Formula  Case  Method  Remark  Solution energy (taking up bixbyite Dy2O3 and giving off monoclinic HfO2) [eV per Dy]  Change on doping in the vacuum-level step (face near the dopants minus far face) [eV]
free-standing (-111) slab of monoclinic (P21/c) HfO2 with 6 cation layers  bare, doped with 2 Dy for Hf and 1 O vacancy per 44 Å² cell, dopants in the second cation layer  LDA on r2SCAN+rVV10 geometries  not checked against measurements  0.336  -0.07